Computed values

| Compound | Symmetry | System | Functional | Remark | Result |
|---|---|---|---|---|---|
| Li$_{2}$PtBr$_{6}$ | P-31m | - | r²SCAN+SOC | - | spin-splitting energy ΔE (VB) 0.00 meV; coefficient α of the SOC-induced valence-band spin splitting 0.00 eV Å; conduction-electron spin splitting 0.00 meV; conduction-band spin-splitting coefficient α 0.00 eV Å |
| MgSn$_{3}$ | I4/mmm | - | DFT (r2SCAN) | - | formation energy from the elements 0.10 eV/atom |
| Hf$_{2}$Nb$_{2}$Zn | I4/mmm | - | DFT (r2SCAN) | - | Drude plasma energy ħΩ_p 5.15 eV; root mean square (RMS) electron velocity on the Fermi surface 4.22 ×10⁵ m/s; interconnect figure of merit ρλ 8.22 ×10⁻¹⁶ Ω m²; ħω_p,min 3.36 eV; maximum plasma energy ħω_p 5.84 eV; ρλ product along the best axis 6.30 ×10⁻¹⁶ Ω m² |
| Mg$_{6}$Pt$_{2}$Au | Immm | - | DFT (r2SCAN) | - | unscreened Drude plasma energy 6.24 eV; smallest principal Drude plasma energy ħω_p 6.19 eV; first (lowest) plasmon energy 7.55 eV; localised surface plasmon Q factor (−ε$_{1}$/ε$_{2}$) for 633 nm light 1.0; α$_{s}$ (opaque sample) 27 %; luminous transmittance T$_{lum}$ for a 10 nm thin film 26 % |
| V$_{12}$CoAl$_{3}$ | Pmmm | - | DFT (r2SCAN) | - | mean net atomic charge of V from Bader analysis 0.23 e; mean net atomic charge of Co from Bader analysis -1.56 e; mean net atomic charge of Al from Bader analysis -0.39 e |
| Cs$_{3}$SrMg$_{2}$Cl$_{9}$ | P-3m1 | - | r²SCAN+rVV10 | - | valence-band separation E$_{v1}$ − E$_{v2}$ 0.00 eV |
| V$_{6}$FeRu | Cmmm | - | DFT (r2SCAN) | - | Drude plasma energy ħΩ_p 4.81 eV; root mean square (RMS) electron velocity on the Fermi surface 4.50 ×10⁵ m/s; interconnect figure of merit ρλ 10.6 ×10⁻¹⁶ Ω m²; ħω_p,min 4.69 eV; maximum plasma energy ħω_p 5.00 eV; ρλ product along the best axis 9.81 ×10⁻¹⁶ Ω m² |
| Mn$_{4}$In$_{4}$Se$_{5}$S$_{5}$ | Cm | - | hybrid DFT (HSE06) | - | calculated direct band gap 1.19 eV |
| Zr6In2Al | P-62m | - | DFT (r2SCAN) | - | L* value 73; colour parameter a* 10; b* coordinate in CIELAB colour space 1; chroma in the CIE L*a*b* colour space 10 |
| Hg$_{2}$GaBr | P2$_{1}$/m | - | r²SCAN+rVV10 | - | nearest-neighbour bond length d(Ga–Br) 2.81 Å; NN Hg–Hg separation 3.07 Å |
| Y$_{3}$Al$_{3}$Sn$_{2}$ | Cmcm | - | DFT (r2SCAN) | - | Y 4d PDOS at E$_{F}$ (states/eV/Y atom) 0.76; Al 3p PDOS at E$_{F}$ (states/eV/Al atom) 0.27; Sn 5s PDOS at E$_{F}$ (states/eV/Sn atom) 0.032; Sn 5p PDOS at E$_{F}$ (states/eV/Sn atom) 0.21 |
| Zr$_{3}$Pd$_{3}$Al$_{2}$ | P6$_{3}$/mcm | - | DFT (r2SCAN) | - | Zr 4d PDOS at E$_{F}$ (states/eV/Zr atom) 1.07; Pd 4d PDOS at E$_{F}$ (states/eV/Pd atom) 0.23; Al 3p PDOS at E$_{F}$ (states/eV/Al atom) 0.43 |
| MoCo$_{2}$Ru | Pmm2 | Ru-99 Mossbauer data | DFT (r2SCAN) | - | Ru isomer shift relative to Ru metal 0.01 mm/s; eQV_zz(Ru) 0.07 mm/s; V$_{zz}$(Ru) 0.94 ×10²¹ V/m²; quadrupole asymmetry parameter for ruthenium 0.99 |
| C34H24N6O10Zn2 | P-1 | - | r²SCAN+rVV10 | - | C 2p orbital occupancy per atom 2.7; occupied C 2p band center relative to the valence band maximum -5.16 eV; O 2p orbital occupancy per atom 4.8; occupied O 2p band center relative to the valence band maximum -3.41 eV |
| Rb$_{3}$AsF$_{6}$ | R3 | - | DFT (r2SCAN) | - | valence-band separation E$_{v1}$ − E$_{v2}$ 1.76 eV |
| Sc$_{3}$Sb$_{2}$Se | Immm | Sb-121 Mossbauer data | DFT (r2SCAN) | - | Sb IS vs. InSb 1.48 mm/s; eQV_zz(Sb) 0.15 mm/s; V$_{zz}$(Sb) -0.35 ×10²¹ V/m²; quadrupole asymmetry parameter for antimony 0.57 |
| SrNiZrS$_{3}$ | Cmcm | - | DFT (r2SCAN) | - | α$_{s}$ (opaque sample) 64 %; luminous transmittance T$_{lum}$ for a 10 nm thin film 40 %; spectral width of the hyperbolic regime 0.00 eV; average imaginary part of the interband relative permittivity (800–2500 nm) 5.2 |
| Nb$_{3}$Ru$_{4}$Ga | R-3m | - | DFT (r2SCAN) | - | mean net atomic charge of Nb from Bader analysis 1.20 e; mean net atomic charge of Ru from Bader analysis -0.97 e; mean net atomic charge of Ga from Bader analysis 0.31 e |
| Ba$_{2}$NbO$_{3}$N | Cmcm | - | DFT (r2SCAN) | - | effective mass of electrons 0.32 m_e |
| Sc$_{9}$In$_{3}$O$_{2}$ | P-3m1 | - | DFT (r2SCAN) | - | elastic tensor component C$_{11}$ 170 GPa; elastic tensor component C$_{12}$ 51.4 GPa; elastic tensor component C$_{13}$ 42.5 GPa; elastic tensor component C$_{33}$ 183 GPa; elastic tensor component C$_{44}$ 49.8 GPa; elastic tensor component C$_{14}$ -13.4 GPa |
| ZrNi$_{3}$Zn$_{2}$ | P-3m1 | - | DFT (r2SCAN) | - | volume 13.1 Å^3/atom |
| LiFe(AsO4)(CO3) | P1 | - | r²SCAN+U | - | formation energy from the elements -1.53 eV/atom |
| C$_{18}$H$_{10}$S$_{2}$ | P2$_{1}$/c | - | r²SCAN+rVV10 | - | mean net atomic charge of C from Bader analysis -0.06 e; mean net atomic charge of H from Bader analysis 0.06 e; mean net atomic charge of S from Bader analysis 0.20 e |
| Ca$_{8}$RhAg$_{2}$ | C2/m | - | DFT (r2SCAN) | - | imaginary part of the interband dielectric function at 3 eV 3.4; imaginary part of the interband dielectric function at 5 eV 3.2 |
| ZnCrSnF6 | Cc | - | r²SCAN+U | - | N$_{v}$ at 300 K 8.4e+20 cm^-3; E(VB) − E(VB−1) in the spin channel of the valence-band maximum 0.00 eV; absolute VBM↑–VBM↓ separation 1.65 eV |
| TiMn | Pm-3m | - | DFT (r2SCAN) | metallic, and in good metals electrons carry most of the heat | bulk-to-shear modulus ratio 1.55; v$_{l}$ 5.07 km s⁻¹; transverse wave speed c$_{T}$ 2.99 km s⁻¹; average acoustic velocity 3.31 km s⁻¹; Debye temperature 410 K; minimum phonon thermal conductivity 1.1 W m-1 K-1 |
| C$_{22}$H$_{10}$Cl$_{4}$N$_{2}$ | P-1 | - | r²SCAN+rVV10 | - | effective mass of electrons 3.10 m_e |
| CaHfTeO$_{6}$ | P-31c | - | DFT (r2SCAN) | - | in-plane (ab) hole effective mass 5.5 m_e; c-axis hole effective mass 12 m_e |
| NaCoF6 | R-3m | - | r²SCAN+U | - | E(VB) − E(VB−1) in the spin channel of the valence-band maximum 0.10 eV |
| HfNbTe4 | C2/m | - | r²SCAN+rVV10 | - | formation energy from the elements -0.71 eV/atom |
| Ti$_{3}$Ga$_{2}$Sn | Cmmm | - | DFT (r2SCAN) | - | Ti 3d orbital occupancy per atom 3.0; mean energy of the filled titanium 3d states measured from the Fermi level -1.54 eV; Ga 4s orbital occupancy per atom 1.1; mean energy of the filled gallium 4s states measured from the Fermi level -7.04 eV; Ga 4p orbital occupancy per atom 2.4; mean energy of the filled gallium 4p states measured from the Fermi level -3.48 eV |
| K$_{2}$Ni(NO$_{3}$)$_{4}$ | Cc | - | hybrid DFT (HSE06) | - | calculated E$_{gap}$ 4.96 eV |